DFT results

HSE06@PBE predicts that cubic ZnCd3S4 (P-43m, cubic) ((001) plane strained biaxially by -1%) has a calculated lowest direct band-gap energy E_dir of 2.312 eV. PET-MAD-S 1.6 (machine-learned potential) gives orthorhombic Al6InPAs6 (Imm2, orthorhombic) a compression modulus of 68 GPa.